Calculated properties

GaAlAs2 (C2) was studied in DFT (PBE), where its lattice constant a equals 12.87 Å, its lattice constant b equals 5.747 Å, its lattice constant c equals 8.140 Å and its β of the conventional cell equals 108.5 °.
Within r2SCAN meta-GGA, WTiO4 (Pmmm) is found to have a lattice constant a of 2.859 Å, a lattice constant b of 6.760 Å, a lattice constant c of 6.774 Å, a density of 7.501 g/cm³, a mean distance to the nearest neighbour of 1.967 Å and a mean distance from Ti to its 6 nearest neighbours of 1.989 Å.
W2MoSi6 (C2/m) was studied in r2SCAN meta-GGA, where its lattice constant a equals 8.443 Å, its lattice constant b equals 3.206 Å, its lattice constant c equals 9.632 Å, its density equals 8.706 g/cm³, its mean distance to the nearest neighbour equals 2.587 Å and its β of the conventional cell equals 112.3 °.
Within DFT (PBE), Cd4Hg2STe5 (P3m1) is found to have a lattice constant a of 4.605 Å and a lattice constant c of 22.52 Å.